Task: estimate the HSE06 result for Ta5Si [R-3m, rhombohedral].
Answer: volume 17.8 Å³ per atom

Task: estimate the PBEsol result for SrPbCdO2Br2 [Cm, monoclinic] (remark: without LO-TO splitting).
Answer: highest zone-center phonon 514 cm⁻¹